Calculated properties

Compound  Space group  System  Method  Result
Ba2CuSi2O7  P-42_1m, #113  -  r²SCAN+U  density 4.59 g/cm³; energy above competing phases 25 meV/atom
Sb5O7I  Pnn2  -  r²SCAN with independent particles and HSE06's gap, at 589 nm  birefringence at 589 nm, if that lies below the direct gap 0.052; refractive index at 589 nm, if that lies below the direct gap 2.22
Be4Te3Se  P-4m2, #115  temperature: 300, grain: 20  DFT (PBEsol)  lattice thermal conductivity in its best direction at 300 K by the Boltzmann equation in PBEsol 49.50 W/(m K); mean lattice thermal conductivity with one isotope of each element at 300 K by the Boltzmann equation in PBEsol 65.70 W/(m K); share of the heat-carrying phonons' scattering that is by four-phonon collisions at 300 K by the Boltzmann equation in PBEsol 8.4 %; free path beyond which half of the heat is carried at 300 K by the Boltzmann equation in PBEsol 140.6 nm; lattice thermal conductivity along a at 300 K by the Boltzmann equation in PBEsol 49.50 W/(m K); lattice thermal conductivity along b at 300 K by the Boltzmann equation in PBEsol 49.50 W/(m K)
double perovskite Ca2FeMoO6  -  (10-1) surface plane  r2SCAN meta-GGA  work function 4.40 eV
GeSi3  P-4m2, #115  (211) surface plane  r2SCAN meta-GGA  surface energy 1.40 J/m2
Cu2GeSeS2  Imm2  -  r²SCAN+rVV10  formation energy -0.38 eV/atom
Zr2CoCuSn2  P3m1  -  r2SCAN meta-GGA  shear modulus 69 GPa; Young's modulus 173 GPa
B1 lanthanum nitride  -  -  r2SCAN meta-GGA  shear modulus 72 GPa; Young's modulus 183 GPa